formula  case  functional  remark  result
reaction Ru(acac)3* → Ru(acac)2* + acac* on Al-terminated RuAl(100) precovered with 4.3 C2H5 per nm²  1.61 nm² cell, acac: acetylacetonate  r2SCAN+rVV10//rev-vdW-DF2  the same calculation in rev-vdW-DF2 missed its lab check on clean surfaces' barriers; a lower path may have been missed; only an estimate, as no saddle converged  E_TS − E_IS, with the adsorbed reactant as initial state 1.88 eV; transition-state level on the energy profile, with the gas-phase reactant as zero 0.90 eV
elementary step Ta(CH3O)4(ad) → Ta(CH3O)3(ad) + CH3O(ad) on ε-TaN(10-11) terminated by N atoms  -  RPBE//rev-vdW-DF2  -  E_TS − E_IS, with the adsorbed reactant as initial state 0.49 eV
reaction HCHO* → CH2* + O* on Ru(0001) precovered with 1.3 COD per nm²  1.59 nm² cell, cod: 1,5-cyclooctadiene  RPBE//rev-vdW-DF2  -  E_TS − E_IS, with the adsorbed reactant as initial state 0.87 eV; activation barrier for the back reaction starting from separately adsorbed products 1.76 eV
reaction Co(CH3C(O)CC(CH3)O)(acac)2* → Co(acac)2* + CH3C(O)CC(CH3)O* on Co/Si-terminated CoSi2(110)  acac: acetylacetonate  rev-vdW-DF2  this method missed its lab check; the barrier may be too low, as DFT didn't follow the whole path; the saddle is mainly another motion than the bond's breaking  E_TS − E_IS, with the adsorbed reactant as initial state 0.17 eV
reaction Ir(EtCp)(cod)* → Ir(cyclo[CCH2CH2CHCHCH2CH2CH])(EtCp)* + H* on Ir(211) precovered with 5.5 H per nm²  1.82 nm² cell, cod: 1,5-cyclooctadiene  r2SCAN+rVV10//rev-vdW-DF2  the same calculation in rev-vdW-DF2 missed its lab check on clean surfaces' barriers; an adsorbate's ring lies on the surface, and has nearly left its metal; the barrier may be far too high, as the path may not begin at the reactant's lowest pose  E_TS − E_IS, with the adsorbed reactant as initial state 0.65 eV
surface reaction MoOCl3_ads → MoOCl2_ads + Cl_ads on Mo(110) with 10.7 × 10¹⁴ cm⁻² of preadsorbed H  1.12 nm² cell  rev-vdW-DF2  this method missed its lab check on clean surfaces' barriers; it may split as it lands; the barrier may be too low, as DFT didn't follow the whole path  E_TS − E_IS, with the adsorbed reactant as initial state 0.27 eV
Si2Cl6* dissociation to 2 SiCl3* on the Si-terminated (112) surface of tetragonal MoSi2 with 4.8 Br adatoms per nm²  1.24 nm² cell  RPBE//rev-vdW-DF2  the surface itself rearranges; the layer rearranges into a higher form than its reference, and a lower one may exist; the barrier may be too low, as DFT didn't follow the whole path; DFT didn't follow the whole path; the reactant is unbound in this method, so this means little  E_TS − E_IS, with the adsorbed reactant as initial state 4.75 eV
CH2CCHCCH* → CH2CCHCC* + H* on Al/Cu-terminated η2-CuAl(001) (axes b < c < a)  -  rev-vdW-DF2  this method missed its lab check  E_TS − E_IS, with the adsorbed reactant as initial state 1.00 eV; transition-state level on the energy profile, with the gas-phase reactant as zero -2.07 eV
AlI3* → AlI2* + I* on Al-terminated Al3Ta(110) with 17.2 Al/nm² preadsorbed  1.4 nm² cell  rev-vdW-DF2  this method missed its lab check on clean surfaces' barriers  E_TS − E_IS, with the adsorbed reactant as initial state 0.03 eV; transition-state level on the energy profile, with the gas-phase reactant as zero -1.55 eV; coverage-induced shift of the transition-state energy from its clean-surface value, both relative to the gas phase 0.78 eV
reaction HI* → H* + I* on Si-terminated MnP-type RhSi(011) (axes b < a < c) precovered with 8.8 I per nm²  1.58 nm² cell  r2SCAN+rVV10//rev-vdW-DF2  the same calculation in rev-vdW-DF2 missed its lab check on clean surfaces' barriers; the barrier may be too high, as the path starts above the reactants' lowest state; the barrier may be too low, as DFT didn't follow the whole path  E_TS − E_IS, with the adsorbed reactant as initial state 1.24 eV; transition-state level on the energy profile, with the gas-phase reactant as zero 0.90 eV
bond scission in Si3H8* to give SiH3SiH2* and SiH3* on Si-terminated TaSi2(10-12) with a pre-existing Br adlayer of 7.9 atoms per nm²  1.53 nm² cell  RPBE//rev-vdW-DF2  the surface itself rearranges; an adsorbed state may be short-lived; it may split as it lands; the layer has a lower arrangement that the search missed; the layer rearranges into a higher form than its reference, and a lower one may exist; may include a further rebuilding of the surface; only an estimate, as no saddle converged; the reactant is unbound in this method, so this means little  E_TS − E_IS, with the adsorbed reactant as initial state 3.73 eV
(CH3)3CNH* → CH3C(CH3)NH* + CH3* on Hf/N-terminated HfN(100)  -  optB88-vdW//rev-vdW-DF2  the same calculation in rev-vdW-DF2 missed its lab check  E_TS − E_IS, with the adsorbed reactant as initial state 1.35 eV
the reaction N2H4* → NH2NH* + H* on Rh(111) precovered with 1.9 (Cp) per nm²  1.57 nm² cell  RPBE//rev-vdW-DF2  -  E_TS − E_IS, with the adsorbed reactant as initial state 1.05 eV; activation barrier for the back reaction starting from separately adsorbed products 1.10 eV
reaction Sc(cyclo[C(CH2)CHCHCHCH])(MeCp)* → Sc(MeCp)* + cyclo[C(CH2)CHCHCHCH]* on Sc/Si-terminated ScSi(010) (axes c < a < b)  -  r2SCAN+rVV10//rev-vdW-DF2  the same calculation in rev-vdW-DF2 missed its lab check; DFT didn't follow the whole path  E_TS − E_IS, with the adsorbed reactant as initial state 1.72 eV
SiHCl3* → SiHCl2* + Cl* step on a CoSi(100) slab with Co/Si termination and 1.3 iPr-amd per nm² already adsorbed  1.56 nm² cell, iPr-amd: N,N'-diisopropylacetamidinate  optB88-vdW//rev-vdW-DF2  the same calculation in rev-vdW-DF2 missed its lab check on clean surfaces' barriers; the saddle is mainly another motion than the bond's breaking  E_TS − E_IS, with the adsorbed reactant as initial state 0.17 eV; activation barrier for the back reaction starting from separately adsorbed products 1.66 eV
bond cleavage in SiH4* giving SiH3* + H* on Si-terminated C54-TiSi2(111) after preadsorption of 15.4 F atoms nm⁻²  1.36 nm² cell  r2SCAN+rVV10//rev-vdW-DF2  the same calculation in rev-vdW-DF2 missed its lab check on clean surfaces' barriers; the surface itself rearranges; the layer rearranges into a lower form than its reference; the layer has a lower arrangement that the search missed; counts from the reactant's rearranged layer; may include a further rebuilding of the surface; the barrier may be too low, as DFT didn't follow the whole path  E_TS − E_IS, with the adsorbed reactant as initial state 1.31 eV
the reaction CH3NN* → CH2NN* + H* on Pt(111)  -  r2SCAN+rVV10//rev-vdW-DF2  the same calculation in rev-vdW-DF2 missed its lab check  E_TS − E_IS, with the adsorbed reactant as initial state 1.04 eV
reaction Al(EtCp)(CH3)* → Al(EtCp)* + CH3* on Al-terminated NiAl(100)  -  rev-vdW-DF2  this method missed its lab check; an adsorbate's ring lies on the surface, and has nearly left its metal  E_TS − E_IS, with the adsorbed reactant as initial state 0.67 eV
the reaction SiH2I2* → SiH2I* + I* on Si-terminated Mo3Si(110) precovered with 3.7 PF3 per nm²  1.35 nm² cell  RPBE//rev-vdW-DF2  the layer rearranges into a higher form than its reference, and a lower one may exist; only an estimate, as no saddle converged; the reactant is unbound in this method, so this means little  E_TS − E_IS, with the adsorbed reactant as initial state 0.07 eV
C2H2_ads → 2 CH_ads on HfSi(210) (Si termination, b < c < a)  -  RPBE//rev-vdW-DF2  -  E_TS − E_IS, with the adsorbed reactant as initial state 1.29 eV; transition-state level on the energy profile, with the gas-phase reactant as zero -0.33 eV
elementary step SiH3N(CH3)2(ads) → SiH2N(CH3)2(ads) + H(ads) on N(CH3)2-precovered (3.8 nm⁻²) δ-Ni2Si(100) with Ni termination, indexed in the b < a < c setting  1.05 nm² cell  optB88-vdW//rev-vdW-DF2  the same calculation in rev-vdW-DF2 missed its lab check on clean surfaces' barriers; the surface itself rearranges; the layer rearranges into a higher form than its reference, and a lower one may exist  E_TS − E_IS, with the adsorbed reactant as initial state 0.16 eV; transition-state level on the energy profile, with the gas-phase reactant as zero -1.27 eV; coverage-induced shift of the transition-state energy from its clean-surface value, both relative to the gas phase 0.71 eV
reaction Al(CH3CH(CH2)CH3)(hfac)* → Al(hfac)* + CH3CH(CH2)CH3* on Al/Cu-terminated θ-CuAl2(101)  hfac: hexafluoroacetylacetonate  RPBE//rev-vdW-DF2  -  E_TS − E_IS, with the adsorbed reactant as initial state 0.90 eV
reaction NiCp(NO)* → Ni(NO)* + (Cp)* on Ni/Si-terminated NiSi(111) precovered with 4.3 I per nm²  1.16 nm² cell  optB88-vdW//rev-vdW-DF2  the same calculation in rev-vdW-DF2 missed its lab check on clean surfaces' barriers; the layer rearranges into a higher form than its reference, and a lower one may exist; the saddle has no imaginary mode on a rigid slab; DFT didn't follow the whole path; the saddle is mainly another motion than the bond's breaking; further bonds break past the saddle  E_TS − E_IS, with the adsorbed reactant as initial state 1.68 eV
reaction AlH(dmap)* → Al(dmap)* + H* on Al-terminated Ni2Al3(10-11)  dmap: 1-dimethylamino-2-propoxide  RPBE//rev-vdW-DF2  -  E_TS − E_IS, with the adsorbed reactant as initial state 0.47 eV